Computed values

amorphous InGaZnO4, Ga atom (bonded to 4 O; 2.98 Å from the defect) at interstitial H (charge -1; as H on metal; nearest metals Zn at 1.6 Å, In at 2.0 Å, Zn at 2.5 Å, Zn at 2.5 Å and Ga at 3.0 Å)
functional: r²SCAN
remark: such values missed their lab check; a learned potential made the glass; usually not the lowest form at this charge; the sign means little, as η is near 1
⁷¹Ga QCC (C_Q): 9.3 MHz
quadrupolar asymmetry parameter η_Q: 0.98

amorphous Ga2O3, Ga atom (bonded to 5 O at 1.88 to 1.97 Å), defect-free, quenched sample 2
functional: r²SCAN
remark: such values missed their lab check; a learned potential made the glass
⁷¹Ga QCC (C_Q): 20.8 MHz
quadrupolar asymmetry parameter η_Q: 0.46

amorphous In-Ga-Zn oxide (In:Ga:Zn = 2:1:1), Ga atom (bonded to 4 O; 3.54 Å from the defect) at an O vacancy (charge +2; the missing O was bonded to 2 In and 2 Zn; nearest metals Zn at 1.8 Å, Zn at 2.1 Å, In at 2.3 Å, In at 2.7 Å and Ga at 3.3 Å)
functional: HSE06 on r²SCAN geometries
remark: such values missed their lab check; a learned potential made the glass; includes a lasting rearrangement of the glass
⁷¹Ga QCC (C_Q): 10.4 MHz

amorphous multicomponent oxide with In, Ga and Zn cations in a mole ratio of 1:1:4, Ga atom (bonded to 4 O; 3.88 Å from the defect) at interstitial H (charge -1; as a hydroxyl; nearest metals Zn at 2.4 Å, Zn at 2.4 Å, Ga at 3.1 Å, In at 3.4 Å and Ga at 3.4 Å)
functional: r²SCAN
remark: such values missed their lab check; a learned potential made the glass; metals trap two of the electrons, and in HSE06 such forms are almost never as stable as charge +1
⁷¹Ga QCC (C_Q): -14.6 MHz
quadrupolar asymmetry parameter η_Q: 0.65